Calculations on Al1 Cu1 Ga1 (space group Fmmm) (+1.5% (001) biaxial strain) with DFT-PBEsol yield a lattice parameter a of 4.944 angstrom, a b lattice parameter of 8.626 angstrom, a cell parameter along the c axis of 8.412 angstrom, a density ρ of 5.934 g cm⁻³, a mean nearest-neighbor separation of 2.546 angstrom and a shortest Ga nearest-neighbour distance of 2.606 angstrom.
With DFT (LDA), we obtain for KRbCu2O3 (space group R-3m) (on the lattice of KRbSn2O3) a DOS within ~0.2 eV of EF of 0.507 states/eV per atom.